DFT results

C-site Si near the boundary between SiO₂ and polar-face 4H-SiC, SiC side of interface 1 between Si-face 4H-SiC(0001) and SiO₂, depth 6.4 Å, site with bonds to 4 Si; r²SCAN (remark: one site in one model; shallow levels aren't counted); stable charge with the Fermi level at the VBM of 4H-SiC: 1 e; stable charge with the Fermi level at the CBM of 4H-SiC: 0.00 e